{"formula": "Tl₃NbSe₄ (thallium niobium selenide)", "sg": "I4̄3m", "xc": "HSE06 with spin-orbit coupling", "HSE06 direct–fundamental gap difference including SOC [eV]": 0.17, "HSE06 energy gap without minus with spin-orbit interaction [eV]": 0.36}
{"formula": "copper(I) orthovanadate", "sg": "Pmn2₁", "xc": "HSE06 with spin-orbit coupling", "HSE06 direct–fundamental gap difference including SOC [eV]": 0.05, "HSE06 energy gap without minus with spin-orbit interaction [eV]": 0.01}
{"formula": "alpha-gallium germanium telluride", "xc": "HSE06 with spin-orbit coupling", "HSE06 direct–fundamental gap difference including SOC [eV]": 0.00, "HSE06 energy gap without minus with spin-orbit interaction [eV]": 0.09}
{"formula": "CsK2As7P4", "sg": "P1", "xc": "HSE06 with spin-orbit coupling", "HSE06 direct–fundamental gap difference including SOC [eV]": 0.09, "HSE06 energy gap without minus with spin-orbit interaction [eV]": 0.02}